DFT results

the reaction CH2C(O)CHC(O)O* → CH2C(O)CHCO* + O* on Cu(111) was studied in non-spin-polarized r²SCAN+rVV10//rev-vdW-DF2 in VASP (remark: the same calculation in rev-vdW-DF2 missed its lab check; these minima needn't be the lowest), where its forward reaction barrier relative to the local minimum directly before the TS equals 1.308 eV and its intrinsic reverse barrier from the local minimum adjoining the transition state on the product side equals 0.204 eV.

The etch step *Ga + *OH + HF(g) + NH3(g) → *Ga-F + H2O(g) + NH3(g) (HF turning OH into H2O, with NH3 as the proton's relay, with its F going to Ga) on a-InGaZnO4 with 6.9 OH/nm² (surface unit cell of 1.16 nm²) was studied in r²SCAN+rVV10 (remark: not checked against measurements; one patch of a glass that a learned potential made; the product is barely a minimum; the surface is metastable, as it has a lower form), where its ΔE_rxn (separated reactants → adsorbed products, before desorption) equals -1.82 eV and its energy to desorb both gaseous products equals 1.49 eV.